Compound	Symmetry	System	Functional	Remark	Result
heterostructure of monolayer SnSe2 on polar monolayer CuBiP2Se6	-	√3×√3/1×1 supercell, twist angle 30°, polar layer strained to match, its polarization pointing away from SnSe2, which is on its Cu-free side	r²SCAN+rVV10	not checked against measurements	interlayer binding energy 15.84 meV/Å²; spacing of the atomic planes bounding the van der Waals gap 3.190 Å; vacuum-to-vacuum electrostatic potential step (top minus bottom) -0.392 V; interfacial electron transfer from the polar layer to the SnSe2 layer 3.74 ×10¹² cm⁻²
Ga diffusion along the coincidence interface of Rh(111) with Al-terminated α-Al2O3(0001)	-	matched at 3:1 surface cells, rotated by 30°, Al2O3 strained by -2.2% and -2.2%	RPBE	the same calculation in r2SCAN missed its lab check; an idealized interface; the cell's two interfaces act on each other across the thin layer	relative energy of substitutional Ga, referenced to the most stable Ga state there 0.00 eV; substitutional gallium–rhodium vacancy pair energy relative to the most stable gallium state there 0.32 eV
gas-phase reaction of Mo(C6H6)(CO)2 with CH4 giving the oxidative-addition product MoH(C6H6)(CH3)(CO)2	-	-	transition-state theory with Eckart tunneling on ωB97M-V//ωB97X-D3(BJ)	this method missed its lab check on rates; part of the path wasn't followed, so the barrier may be higher; may be far slower at low pressure	high-pressure-limit log₁₀(reaction efficiency per collision) at 100 °C -9.1; high-pressure-limit log₁₀(reaction efficiency per collision) at 200 °C -8.0; high-pressure-limit log₁₀(reaction efficiency per collision) at 300 °C -7.2; high-pressure-limit log₁₀(reaction efficiency per collision) at 400 °C -6.6
K at an Pd site in a-Pd80Si20	-	mean across local environments, one per site	RPBE on r²SCAN geometries	not checked against measurements; a learned potential made the glass	E_sub with μ_K and μ_Pd set to the bulk elements 2.22 eV
MoP	P-6m2	In migration by the vacancy mechanism, on P's site, paired with a vacancy of P	optB86b-vdW on r²SCAN geometries	not checked against measurements; activation energies built on it missed their lab check	migration energy in the (001) plane 1.91 eV; upper limit on the migration energy for diffusion in all three dimensions 4.39 eV; highest saddle-point energy for solute jumps, relative to the most stable solute–vacancy pair 1.91 eV
β-Si3N4(0001) with 6.0 Si-H and 6.0 NH per nm²	-	etch step (*N)2(*NH)SiH + HF(g) + HF(g) → (*N)(*NH)SiHF + *NH + HF(g) (HF breaking the Si-N back bond (to *N), with a second HF as the proton's relay), 1.50 nm² cell	rev-vdW-DF2//r²SCAN+rVV10	r2SCAN+rVV10 missed its lab check on barriers	energy barrier from the adsorbed reactants to the transition state 0.83 eV; transition-state energy minus the sum of the isolated reactant energies -0.15 eV; energy barrier for the back reaction from the adsorbed product complex 0.12 eV
Ta at the Σ9 (221)[1-10] symmetric tilt grain boundary in fcc Ir	-	substituting for Ir, 4.51 solute atoms per nm²	r²SCAN	-	nearest-neighbor Ta-Ir distance (shortest) 2.68 Å; shortest Ta–Ta interatomic distance 2.72 Å; net Bader charge of the Ta solute atom 1.54 e; normal expansion relative to the clean grain boundary 0.06 Å
gaseous SeO(OH)	-	name: hydroxooxoselenium	binary-encounter-Bethe (BEB) theory on G0W0 levels//ωB97X-D3(BJ)	this method missed its lab check	peak total electron-impact ionisation cross-section 7.22 Å²
scission of surface-bound RhCl(PF3)2 into surface-bound RhCl(PF3) and PF3 on Rh(111) predosed with B to 23.5 atoms/nm²	-	supercell area of 1.57 nm²	r²SCAN+rVV10//rev-vdW-DF2	the same calculation in rev-vdW-DF2 missed its lab check on clean surfaces' barriers; the surface itself rearranges; a bond is so stretched that an adsorbate may be little more than its pieces; the layer rearranges into a higher form than its reference, and a lower one may exist; it may split as it lands; the layer has a lower arrangement that the search missed; the barrier may be far too high, as the path may not begin at the reactant's lowest pose; the search may have missed a lower arrangement of the layer; the slab's lower magnetic state isn't used	activation energy from the adsorbed reactant 1.23 eV
clean α-Al2O3(0001) surface	-	surface Al atom (bonded to 3 O, and to Cl of the adsorbate; 0.3 Å above the adsorbate-free surface's top heavy atom; one of 3 alike) beside intact adsorbed NbCl5, adsorbed at a surface density of 0.73 × 10¹⁴ per cm²	r²SCAN ΔSCF on r²SCAN+rVV10 geometries	its lab check passed, but had no case like this; its calibration, in a metal, may not carry over; at best metastable, as a reacted form is lower	Al 2p3/2 core ionization energy (relative to the vacuum level of the surface with no adsorbate, calibrated using one experimental peak) 78.88 eV
the reaction MoF5* + H* → MoF4* + HF* on Mo/Si-terminated tetragonal MoSi2(110)	-	-	rev-vdW-DF2	this method puts whole depositions too far uphill	reaction energy for separately adsorbed reactants and products 0.32 eV
F-terminated bixbyite Y2O3(111) (3.1 F nm⁻²)	-	ligand transfer F* + SiCl2(CH3)2 → Cl* + SiFCl(CH3)2, which hands Cl to a top Y atom (originally bonded to 3 O and 3 F), 1.94 nm² supercell	r²SCAN+rVV10	the reagent may bind far more strongly at the surface's O	zero-point energy correction to the activation barrier, relative to the adsorbed state -0.01 eV; ΔZPE of adsorption before reaction 0 eV
gas-phase abstraction Sc(acac)3 + H → Sc(CH3C(O)CHC(CH2)O)(acac)2 + H2	-	acac: acetylacetonate	PW6B95-D3(BJ)//ωB97X-D3(BJ)	the same calculation in ωB97M-V missed its lab check on transition metals' reaction enthalpies	ΔHr(T = 298 K) -45.1 kJ mol⁻¹
Ar at the Σ13 (431) symmetric tilt grain boundary about [-111] in bcc Mo	-	Mo-site substitution at the loosest site, GB area per solute 1.01 nm²	r²SCAN	this method missed its lab check	segregation energy from substitutional solution in bulk molybdenum (negative when the solute is bound) -1.92 eV
amorphous-phase HfO2, θ(F) = 6.7 nm⁻²	-	etch step *HfF4 + HCl(g) → *HfF4-Cl + H (on 1 O), where Cl is shared with Hf (HCl splitting its H-Cl bond), site with one Hf atom initially bonded to three O (1.96, 2.03, 2.03 Å) and four F (2.16, 2.18, 2.25, 2.43 Å), 1.19 nm² surface cell	r²SCAN+rVV10	one patch of a glass that a learned potential made; one site of one small amorphous model; the saddle covers only a later part of the step; the saddle may be that of another motion; the surface is metastable, as it has a lower form	ZPE correction to Ea, referenced to the start of the path -0.01 eV; ZPE correction to the transition-state energy (vs. separated reactants) 0.15 eV
phosphorus atom adsorbed on the (100) surface of tungsten	-	1.2 P atoms per nm², energetically preferred site	rev-vdW-DF2	this method missed its lab check on pure metals	adsorption energy for PH3(g) + * → P* + 3/2 H2(g) (negative if exothermic) -3.47 eV
the reaction Al(C2H5)F2* → AlF2* + C2H5* on Al-terminated NiAl(100)	-	-	r²SCAN+rVV10//rev-vdW-DF2	the same calculation in rev-vdW-DF2 missed its lab check	activation energy from the adsorbed reactant 0.57 eV; saddle-point energy with respect to the gaseous reactant -2.36 eV
wurtzite AlN	-	Au(Al) center, spin state with total moment 2 μB for defect charge +2 and 3 μB for defect charge +1	HSE	such barriers missed their lab check, and real ones can be far lower	ΔEb for hole capture, q = +1 (classical, from potential energy curves along the configuration coordinate) 0.15 eV; Marcus barrier for hole capture in charge state +1 0.16 eV
diamond cubic Si	-	Si(i)-Al(Si) associate, spin state with total moment 1 μB for defect charge +2 and 0 μB for defect charge +1	DD-r²SCAN	it has rearranged away from the named sites	total mass-weighted distortion ΔQ (+2/+1) 0.27 amu^½ Å; max. atomic displacement, +2/+1 0.01 Å
amorphous SiO2 with 1.4 free OH per nm²	-	ligand transfer O* + COF2 → O-COF* + F*, which hands F to a top Si atom (originally bonded to 4 O), 1.45 nm² supercell	transition-state theory on HSE06-D3(BJ)//r²SCAN+rVV10	not checked against measurements; one patch of a glass that a learned potential made; the site is in a strained three-membered ring; the surface is metastable, as it has a lower form	log10 of the reaction rate per free site (s⁻¹) from the gas at 1 Torr and 150 °C -12.1; log10 of the reaction rate per free site (s⁻¹) from the gas at 1 Torr and 250 °C -9.6; log10 of the reaction rate per free site (s⁻¹) from the gas at 1 Torr and 350 °C -7.8; log10 of the surface reaction rate constant in s⁻¹ at 150 °C, from the adsorbed state -4.8; log10 of the surface reaction rate constant in s⁻¹ at 250 °C, from the adsorbed state -1.7; log10 of the surface reaction rate constant in s⁻¹ at 350 °C, from the adsorbed state 0.4
clean Ge(100)-p(2×2) buckled-dimer surface after addition of 3.1 F atoms per nm²	-	recoil ejection of GeF from the surface, center-of-mass impulse on GeF along the outward normal, with its Ge atom 1.67 Å below the highest atom and 3 Ge-Ge bonds to the substrate, cell area 1.28 nm², T = 0 K	PBEsol on r²SCAN geometries	the same calculation in r2SCAN missed its lab check on differences between elements' cohesive energies	energy cost of removing a neutral GeF group with both fragment and surface held rigid 4.40 eV
AlN (wurtzite), Hf content 6.25% of cation sites, compensating cation vacancies 2.08% of cation sites	-	(0001) thin film, 0% epitaxial strain, one Al44Hf3N48 SQS supercell, lowest unconstrained path found for ferroelectric switching of 48 f.u.	GGA-PBEsol	not checked against measurements	ΔEsw (switching barrier) 78.5 meV per formula unit
amorphous In-Ga-O with In:Ga = 3:1	-	O atom (bonded to 3 In and 1 Ga at 1.88 to 2.28 Å), defect-free, melt-quenched sample 6	LAK on r²SCAN geometries	such values missed their lab check; a learned potential made the glass	C_Q (e²qQ/h) of ¹⁷O -3.24 MHz
Pt segregated at the Σ5 (310)[001] symmetric tilt grain boundary in fcc Cu	-	solute coverage of one atom per 0.81 nm²	r²SCAN	only its sign was checked against measurements	Rice-Wang strengthening energy per solute atom (positive = strengthening, negative = embrittling), solute left at its as-cleaved site 0.49 eV; change in work of separation per unit area (solute left in its as-cleaved position) 0.10 J m⁻²